First-principles data

- Zr6PtIn (No. 200): HSE06 heat of formation -0.43 eV atom⁻¹
- Ba2LaTaO6 (No. 12), at 10 GPa: ωB97X theoretical VBM–CBM gap 10.32 eV
- MgPtCuSn (No. 216): RPA@r2SCAN heat of formation -0.45 eV atom⁻¹
- Ru2CoAl3 (No. 123): optB88-vdW DOS within ~0.2 eV of EF 0.683 states/eV per atom, VRH shear modulus G 104.7 GPa, VRH Young's modulus 266.4 GPa, elastic stiffness coefficient c11 305.7 GPa, elastic stiffness coefficient c12 133.7 GPa, elastic stiffness coefficient c13 139.0 GPa
- MgY2 (No. 123): HSEsol+SOC DOS within ~0.2 eV of EF 1.043 states/eV per atom
- ordered Cd0.4Zn0.6S0.4Te0.6 (No. 160): r²SCAN theoretical minimum direct band gap 0.504 eV
- TaAu5 (C2/m), at 12 GPa: LDA theoretical VBM–CBM gap 0.00 eV
- ZnIn2Se4 (zinc indium selenide) (No. 160): HSE06+D3(BJ) theoretical VBM–CBM gap 0.77 eV [expt.: ZnIn2Se4 (phase not stated): band gap = 1.82 eV (single crystal, photoelectric measurements)]
- ZnAlInO4 (No. 74): r2SCAN+D4 average volume per atom 11.0 Å^3/atom
- Nb6CN5 (No. 38): r²SCAN heat of formation -1.20 eV atom⁻¹
- BeCN2 (No. 119), +4.5% biaxial strain in the (001) plane: PET-OMat-S (machine-learned potential) energy relative to the unstrained structure 19.59 meV atom⁻¹, average in-plane stress (tensile positive) 6.679 GPa
- Mn2CSb (No. 194): SevenNet-0 (machine-learned potential) (remark: doubtful: it relaxed to a cell whose proportions differ from the given one's by over 8%) lowest optical-branch frequency at the BZ center (negative for an imaginary mode) -95.94 1/cm
- NiCu2Al (P4/mmm): LDA average volume per atom 11.2 Å^3/atom
- InGa6N7 (No. 160): PET-OMAD-S (machine-learned potential) average volume per atom 11.9 Å^3/atom
- ordered AlP0.25As0.75 (No. 25), -4.5% uniaxial strain along [001]: evGW@r2SCAN theoretical minimum direct band gap 1.880 eV
- Cu3Au-type MnPd3: WC magnetization M 1.13 Bohr magnetons per atom
- Cd3SSeTe (No. 44): revTPSS average volume per atom 29.8 Å^3/atom
- LiSi2P3 (No. 44), +2.25% shear strain between [001] and [100]: SOGGA11-X theoretical minimum direct band gap 2.625 eV, energy relative to the unstrained structure 1.673 meV atom⁻¹, shear stress component 1.260 GPa
- Cu2InScO4 (No. 10): PBEsol (remark: without LO-TO splitting) highest phonon wavenumber at q = 0 (without LO–TO splitting) 672 1/cm
- CaTiN2 (No. 59): PBEsol lowest optical-branch frequency at the BZ center (negative for an imaginary mode) 118.8 1/cm, directionally averaged lattice thermal conductivity κL at room temperature 7.422 W/m·K, average κL at room temperature (isotopically pure) 7.490 W/m·K
- TiGe (No. 62): r²SCAN volumetric mass density 6.275 g cm⁻³, average distance from each atom to its closest neighbor 2.569 Å, lattice parameter along the a axis 6.689 Å, b-axis lattice constant 3.736 Å, c-axis length 5.104 Å, mean distance between the titanium site and the 7 closest atoms 2.682 Å [expt.: TiGe (orthorhombic, Pmm2): density = 5.86 g/cm³]
- ordered Ba0.5Sr0.5SeO4 (No. 148): r²SCAN orientationally averaged effective hole mass (harmonic average) 2.824 m₀
- PbLaNaSeTe2 (Cmcm): PBEsol average volume per atom 30.2 Å^3/atom
- Ta3Al5 (Fmm2): MACE-MPA-0 (machine-learned potential) lowest optical-branch frequency at the BZ center (negative for an imaginary mode) 88.57 1/cm
- MgAu2F8 (C2/m), -4.5% biaxial strain in the (001) plane: r2SCAN+D3(BJ) average in-plane stress (tensile positive) -8.592 GPa
- Mg4SnS4Te (R3m), on the lattice of Cd4SnS4Te: r²SCAN average distance from each atom to its closest neighbor 2.736 Å, mean distance between the magnesium site and the 6 closest atoms 2.772 Å
- SrCaN4 (C2), +2% uniaxial strain along [010]: HSE06 (remark: without LO-TO splitting) highest phonon wavenumber at q = 0 (without LO–TO splitting) 1662 1/cm
- RhIn (No. 166): PBEsol DOS within ~0.4 eV of EF 0.504 states/eV per atom, elastic stiffness coefficient c11 256.6 GPa, elastic stiffness coefficient c12 154.0 GPa, elastic stiffness coefficient c13 114.8 GPa, elastic stiffness coefficient c33 296.0 GPa, elastic stiffness coefficient c44 15.96 GPa
- SrCaBiBr (No. 160): PBEsol conduction-band effective mass 0.14 m₀
- Y2InN (No. 194): PET-OMat-S (machine-learned potential) B0 81 GPa
- CuYTe2 (No. 160): rev-vdW-DF2 average volume per atom 32.8 Å^3/atom
- Hf4PbGe (No. 97): LDA average volume per atom 20.1 Å^3/atom